Simulation summary

Calculations on a (011̄3) slab of Ti₄V₂O₉ [P3̄c1] with DFT-r2SCAN yield a work function Φ of 3.2 eV.